Task: estimate the HSE12 result for Cd4SnGeO8 (C2/m).
Answer: conduction-band effective mass 0.24 mₑ

Q: What does DFT-r2SCAN give for CsKAg2Te2 (P-3m1)?
A: The conduction-band effective mass is 0.11 mₑ.

Q: What does DFT-HSE06 give for Cd2PbS2Te (P3m1)?
A: The conduction-band effective mass is 0.30 mₑ.

Q: What does DFT-r2SCAN give for HfAuIn (F-43m)?
A: The conduction-band effective mass is 0.36 mₑ.

Task: estimate the DFT-HSE06 result for CaTeF6 (C2/m) (remark: doubtful).
Answer: conduction-band effective mass 1.11 mₑ

Task: estimate the DFT-PBEsol result for AgFe2IO6 (R3) (remark: doubtful: two programs disagree under PBEsol).
Answer: conduction-band effective mass 3.78 mₑ

Task: estimate the DFT-r2SCAN result for ZnIn4P4Se (R3m).
Answer: conduction-band effective mass 0.08 mₑ

Q: What does DFT-PBEsol give for Rb4Au4Se2TeS (Imm2)?
A: The conduction-band effective mass is 0.39 mₑ.

Q: What does DFT-PBEsol give for RbTlI2 (R3m)?
A: The conduction-band effective mass is 0.35 mₑ.

Task: estimate the DFT-PBEsol result for Ba2SiF8 (C2/m).
Answer: conduction-band effective mass 0.58 mₑ

Q: What does DFT-PBEsol give for Cs2NaScH6 (Fm-3m)?
A: The conduction-band effective mass is 0.83 mₑ.

Task: estimate the r2SCAN+D3(BJ) result for AuPSeS (P1).
Answer: conduction-band effective mass 0.34 mₑ

Q: What does DFT-r2SCAN give for CsMg4PAs2 (P4/mmm) (remark: doubtful)?
A: The conduction-band effective mass is 0.36 mₑ.

Task: estimate the DFT-PBEsol result for TiIrZnAl (F-43m).
Answer: conduction-band effective mass 1.26 mₑ

Q: What does DFT-r2SCAN give for Sr2ScNbO6 (Fm-3m)?
A: The conduction-band effective mass is 0.62 mₑ.

Task: estimate the WC result for Tl2PtBr5Cl (I4mm).
Answer: conduction-band effective mass 0.37 mₑ

Task: estimate the DFT (LDA) result for Zn2PtO4 (Cmmm).
Answer: conduction-band effective mass 0.29 mₑ

Q: What does HSEsol give for ordered RbI0.5Cl0.5 (Amm2)?
A: The conduction-band effective mass is 0.37 mₑ.

Q: What does DFT (LDA) give for Sn6SiO8 (F-43m)?
A: The conduction-band effective mass is 0.45 mₑ.

Q: What does rVV10 give for LuH2Br (R-3m) (remark: doubtful)?
A: The conduction-band effective mass is 0.62 mₑ.

Task: estimate the DFT-PBEsol result for CsBaSb (P4/nmm).
Answer: conduction-band effective mass 0.26 mₑ

Q: What does r2SCAN+D3(BJ)-ATM give for Mg3Zn4O7 (R3m)?
A: The conduction-band effective mass is 0.29 mₑ.

Q: What does SCAN+rVV10 give for Al3GaC2O2 (Fmm2)?
A: The conduction-band effective mass is 0.28 mₑ.

Q: What does LAK give for Pb4Se2STe (Cmmm) (remark: doubtful)?
A: The conduction-band effective mass is 0.18 mₑ.

Task: estimate the DFT-PBEsol result for CuAlSiSe4 (I-4).
Answer: conduction-band effective mass 0.26 mₑ

Task: estimate the DFT-PBEsol result for K6Au2Se3S (R3).
Answer: conduction-band effective mass 0.42 mₑ

Task: estimate the DFT (LDA) result for Cs2SnI3Br (I4mm).
Answer: conduction-band effective mass 0.12 mₑ

Q: What does r2SCAN+D3(BJ) give for AlSb3Nb4O16 (P1) (remark: doubtful)?
A: The conduction-band effective mass is 1.46 mₑ.

Task: estimate the DFT-PBEsol result for MgCdZn2S4 (P-42m).
Answer: conduction-band effective mass 0.18 mₑ

Task: estimate the DFT-r2SCAN result for Ba4SbTe2Cl (I4/mmm) (remark: doubtful).
Answer: conduction-band effective mass 0.39 mₑ

Task: estimate the DFT-PBEsol result for AlGaSSe2 (Cc).
Answer: conduction-band effective mass 0.26 mₑ

Q: What does HSE06+D3(BJ) give for YInSe3 (R3m)?
A: The conduction-band effective mass is 0.20 mₑ.